HSE06-D3(BJ) gives the band of the Si-O stretch of OH bonded to Si (mixed with the motion of the slab's own bonds; 2 modes per cell) at the reacting site before the step O-HfBr3* + NH3 → O-HfBr2(NH2)* + HBr (earlier: HfBr4 binds at O-H and loses Br as HBr) on Q³ α-cristobalite SiO2(101) surface (4.9 SiOH nm⁻²) (supercell cross-section 1.6 nm²) (remark: such values missed their lab check in r2SCAN+rVV10) a harmonic wavenumber (intensity-weighted mean) of 986 cm-1.
DFT (PBEsol) gives the band of the rock of CH3 bonded to Mo and Si (the 2nd highest in wavenumber of 3 such; 2 modes per cell) at the reacting site before the step Cl* + SiMe3* → SiMe3Cl (earlier: SiMe3Cl dissociates at its bond to Cl) on clean Mo(110) (supercell cross-section 1.1 nm²) (remark: such values missed their lab check in r2SCAN+rVV10) a harmonic wavenumber (intensity-weighted mean) of 730 cm-1.
r2SCAN+rVV10 gives the band of the Ga-O stretch of OH bonded to Ga (the lower in wavenumber of 2 such; one mode per cell) at the reacting site before the step O-H* + Si(OEt)4 → O-Si(OEt)3* + EtOH on amorphous InGaZnO4 surface model (OH coverage = 6.9 nm⁻²) (supercell cross-section 1.2 nm²) (remark: such values missed their lab check in r2SCAN+rVV10; one small patch, and a learned potential made the glass) a harmonic wavenumber of 627 cm-1.
rev-vdW-DF2 predicts that the band of the antisymmetric C-H stretch of CH3 bonded to C (6 modes per cell) at the reacting site after the step SiH3(NiPr2) → SiH3* + NiPr2* on bare Ru(0001) (1.0 nm² cell) (remark: such values missed their lab check in r2SCAN+rVV10; the product may have lower forms) has a harmonic wavenumber (intensity-weighted mean) of 3031 cm-1.